DFT results

r²SCAN run on Li2MgZnAs2 [P-4m2] finished: enthalpy of formation = -0.7 eV atom⁻¹
PBEsol run on KAlSeS [C2] (remark: doubtful: the cell and its end members may not have kept one structure) finished: mixing enthalpy with respect to C2 KAlS2 and C2 KAlSe2 = 5.844 meV/atom
r²SCAN run on Sc6Al2CO [Fm-3m] finished: density of states N(E) averaged over approximately EF ± 0.2 eV = 0.483 states/eV per atom
r2SCAN+D3(BJ) run on Zr2SnPtSe8 [P3m1], +1% biaxial strain in the (0001) plane finished: elastic strain energy = 2.244 meV/atom, average in-plane stress (tensile positive) = 1.433 GPa
rev-vdW-DF2 run on SrAgBi [P6_3mc] finished: enthalpy of formation = -0.6 eV atom⁻¹
PET-OMat-S (machine-learned potential) run on Si5Ge3Sn2 [R3m], at 1 GPa finished: lowest zone-center optical phonon frequency (negative if imaginary) = 37.16 cm⁻¹
HISS+SOC run on InGaTe [P3m1], -2% uniaxial strain along [0001] finished: density of states N(E) averaged over approximately EF ± 0.2 eV = 0.221 states/eV per atom, average Fermi velocity = 7.440 10⁵ m/s, elastic strain energy = 0.527 meV/atom, axial stress under uniaxial loading (tensile positive) = -0.209 GPa
MACE-MPA-0+D3(BJ) (machine-learned potential) run on Cd3Mg2Se2Te3 [R3m] finished: C44 = 10.06 GPa, Poisson's ratio (Hill) = 0.370, longitudinal sound speed in the polycrystalline material = 3.467 km/s, isotropic aggregate VS = 1.577 km/s, θD^el = 167.1 K
HSE06 run on CaPbSO6 [P312] (remark: without LO-TO splitting) finished: maximum zone-center phonon frequency (no LO-TO splitting) = 752 cm⁻¹
rigid-ion Morse (force field) run on cubic perovskite BaSiO3 [Pm-3m] finished: lowest zone-center optical phonon frequency (negative if imaginary) = -219.4 cm⁻¹
AFQMC run on Ca2MgB2O6 [C2/m] finished: cohesive energy of the solid = 6.154 eV atom⁻¹
rVV10 run on ScGeTe3 [P-31m] finished: lattice parameter a = 7.188 Å, lattice parameter c = 7.111 Å, ρ_calc = 5.222 g/cc, mean nearest-neighbour distance = 2.672 Å
PBEsol run on FeCo3Ga4 [P4/mmm] finished: C44 = 125.6 GPa, maximum site-projected spin moment = 0.233 μB, Poisson's ratio (Hill) = 0.295, longitudinal sound speed in the polycrystalline material = 5.958 km/s, isotropic aggregate VS = 3.214 km/s, θD^el = 473.6 K
PBEsol run on ZrNbMoIr [F-43m] (remark: without LO-TO splitting) finished: maximum zone-center phonon frequency (no LO-TO splitting) = 221 cm⁻¹
r²SCAN run on Sr2Ru [Fm-3m] finished: maximum phonon frequency at Γ (simulation cell) = 146.6 cm⁻¹
LDA run on BAl3P3As [Pmm2] finished: lowest zone-center optical phonon frequency (negative if imaginary) = 80.87 cm⁻¹